First-principles data

GGA-PBEsol gives orthorhombic Hf2ZrTiO8 (Pmm2) ((001) in-plane biaxial strain of +2%, no out-of-plane cell relaxation) a hole mass (harmonic mean over directions) of 2.621 m_e, an energy relative to the unstrained cell of 13.17 meV/atom and a mean in-plane stress, positive in tension of 5.144 GPa. GGA-PBE predicts that Ba2BiNbO6 (Fm-3m) has a hole mass (harmonic mean over directions) of 0.353 m_e, a shear modulus (Hill average) of 52.79 GPa, a Young's modulus (Hill average) of 138.7 GPa, an elastic constant C11 of 240.7 GPa and an elastic constant C12 of 66.07 GPa. GGA-PBE gives chalcopyrite copper aluminum diselenide (I-42d) a hole mass (harmonic mean over directions) of 0.337 m_e. GGA-PBE predicts that HfSnS4 (I212121) has a hole mass (harmonic mean over directions) of 1.331 m_e and an energy relative to the I-4m2 order of -4.543 meV/atom. PBE+D3(BJ) gives In2SeS (P-3m1) (+0.5% biaxial strain in the (0001) plane) a hole mass (harmonic mean over directions) of 0.169 m_e, an energy relative to the unstrained cell of 0.178 meV/atom and a mean in-plane stress, positive in tension of 0.405 GPa. GGA-PBE gives rhombohedral K4ZnAsP (R3m) (remark: doubtful) a hole mass (harmonic mean over directions) of 2.286 m_e. r2SCAN meta-GGA predicts that chalcopyrite cadmium silicon phosphide (lattice parameters set to CdSiAs2 values) has a hole mass (harmonic mean over directions) of 0.248 m_e. When unstrained CdSiP2 (chalcopyrite, I-42d) is measured, the hole mass is 0.7 m_e. GGA-PBEsol predicts that monoclinic Sc3In2AlN6 (C2/m) ((001) in-plane biaxial strain of -2.4%, no out-of-plane cell relaxation) has a hole mass (harmonic mean over directions) of 0.702 m_e and a mean in-plane stress, positive in tension of -13.28 GPa. optB88-vdW predicts that rhombohedral NaAuC2N2 (R-3) (under 7.5 GPa) (remark: doubtful) has a hole mass (harmonic mean over directions) of 0.103 m_e. GGA-PBE gives trigonal ScGaAl4N6 (P3m1) a hole mass (harmonic mean over directions) of 0.755 m_e. r2SCAN meta-GGA predicts that ScSn2NbO6 (P4/mmm) (remark: doubtful) has a hole mass (harmonic mean over directions) of 0.428 m_e. r²SCAN+rVV10 predicts that Sn2BiTaO6 (Amm2) (remark: doubtful) has a hole mass (harmonic mean over directions) of 0.720 m_e. r2SCAN meta-GGA predicts that LaYH6O6 (P-6) (-2.4% biaxial strain in the (0001) plane) has a hole mass (harmonic mean over directions) of 1.054 m_e, an energy relative to the unstrained cell of 4.478 meV/atom and a mean in-plane stress, positive in tension of -2.877 GPa. DFT-LDA gives monoclinic Y4AsO4Cl (P2/m) (+1% [010] uniaxial strain, lateral dimensions fixed) a hole mass (harmonic mean over directions) of 0.698 m_e, an energy relative to the unstrained cell of 1.024 meV/atom and a uniaxial stress, positive in tension of 2.004 GPa. RPBE gives Ta3NbO10 (Cm) (+1.5% biaxial strain in the (100) plane, other dimensions held) (remark: doubtful) a hole mass (harmonic mean over directions) of 2.186 m_e. GGA-PBEsol gives Ba2CaTi3O9 (Cmm2) (remark: doubtful) a hole mass (harmonic mean over directions) of 1.210 m_e. GGA-PBE gives tetragonal KScTi2O6 (I-42m) (under 12 GPa) a hole mass (harmonic mean over directions) of 1.025 m_e. GGA-PBE predicts that orthorhombic Sc3TaO7 (C2221) (ε_biax = -1% in the (001) plane) has a hole mass (harmonic mean over directions) of 1.967 m_e, an energy relative to the unstrained cell of 2.172 meV/atom and a mean in-plane stress, positive in tension of -2.626 GPa. PW91 gives monoclinic SnSiO4 (C2) a hole mass (harmonic mean over directions) of 2.021 m_e. GGA-PBE predicts that monoclinic Al12As9SbP2 (Pm) ((010) in-plane biaxial strain of +2.4%, no out-of-plane cell relaxation) has a hole mass (harmonic mean over directions) of 0.233 m_e, an energy relative to the unstrained cell of 13.30 meV/atom and a mean in-plane stress, positive in tension of 3.589 GPa. DFT-LDA predicts that monoclinic Na2ZnTe2 (P21/c) has a hole mass (harmonic mean over directions) of 0.414 m_e. GGA-PBEsol predicts that monoclinic B3PAsSb (Cm) has a hole mass (harmonic mean over directions) of 0.252 m_e, a shear modulus (Hill average) of 119.8 GPa, a Young's modulus (Hill average) of 277.4 GPa, a Poisson's ratio (Hill average) of 0.158 and a Vickers hardness (empirical estimate) of 18.09 GPa. r2SCAN meta-GGA gives Sc3InN4 (P21/m) a hole mass (harmonic mean over directions) of 0.556 m_e. DFT-LDA predicts that a 2D sheet of tungsten ditelluride (under an in-plane biaxial strain of +1.5%) has a hole mass (harmonic mean over directions) of 0.394 m_e.